{"compound": "Sr2SnPbSi", "space_group": "Pm", "method": "r²SCAN", "remark": "without LO-TO splitting", "highest optical phonon frequency at Γ [cm^-1]": 284}
{"compound": "ordered InP0.8As0.2", "space_group": "I-4", "method": "r²SCAN", "remark": "without LO-TO splitting", "highest optical phonon frequency at Γ [cm^-1]": 338}
{"compound": "MnIn", "space_group": "P6/mmm", "method": "HISS", "remark": "without LO-TO splitting", "highest optical phonon frequency at Γ [cm^-1]": 237}
{"compound": "Be4Si3CN8", "space_group": "C2", "method": "GGA-PBEsol", "remark": "without LO-TO splitting", "highest optical phonon frequency at Γ [cm^-1]": 1023}
{"compound": "SrMgTiPt2", "space_group": "I-4m2", "method": "MACE-MPA-0 (machine-learned potential)", "remark": "without LO-TO splitting", "highest optical phonon frequency at Γ [cm^-1]": 290}
{"compound": "Mn3Sn2Al", "space_group": "Cmmm", "method": "GGA-PBEsol", "remark": "not the ground state; without LO-TO splitting", "highest optical phonon frequency at Γ [cm^-1]": 304}
{"compound": "LaLiSTe", "space_group": "R-3m", "method": "SevenNet-0 (machine-learned potential)", "remark": "without LO-TO splitting", "highest optical phonon frequency at Γ [cm^-1]": 276}
{"compound": "Zr2In", "space_group": "P63/mmc", "method": "HSE", "remark": "without LO-TO splitting", "highest optical phonon frequency at Γ [cm^-1]": 213}
{"compound": "Ta4WV", "space_group": "P4/mmm", "method": "GGA-PBEsol", "remark": "without LO-TO splitting", "highest optical phonon frequency at Γ [cm^-1]": 218}
{"compound": "MgCd2HgSe4", "space_group": "I-42m", "system": "under biaxial strain of +2.4% in the (001) plane, other dimensions fixed", "method": "PET-MAD-S 1.6 (machine-learned potential)", "remark": "without LO-TO splitting", "highest optical phonon frequency at Γ [cm^-1]": 259}
{"compound": "Hg2Zn3S2Te3", "space_group": "Imm2", "system": "-2% uniaxial strain along [100]", "method": "r²SCAN", "remark": "without LO-TO splitting", "highest optical phonon frequency at Γ [cm^-1]": 276}
{"compound": "LaZrCo2Si2", "space_group": "P-3m1", "system": "-3% biaxial strain in the (0001) plane, other dimensions held", "method": "GGA-PBEsol", "remark": "without LO-TO splitting", "highest optical phonon frequency at Γ [cm^-1]": 379}
{"compound": "W2Ta", "space_group": "Cmmm", "method": "HSEsol", "remark": "without LO-TO splitting", "highest optical phonon frequency at Γ [cm^-1]": 219}
{"compound": "LaInSe3", "space_group": "Pnma", "method": "PET-OMat-S+D3(BJ) (machine-learned potential)", "remark": "without LO-TO splitting", "highest optical phonon frequency at Γ [cm^-1]": 201}
{"compound": "Hf3MoC4", "space_group": "Cmmm", "method": "HSE", "remark": "without LO-TO splitting", "highest optical phonon frequency at Γ [cm^-1]": 739}
{"compound": "CsKOsO4", "space_group": "I-4", "system": "in the CsRbOsO4 lattice", "method": "HISS+SOC", "remark": "without LO-TO splitting", "highest optical phonon frequency at Γ [cm^-1]": 951}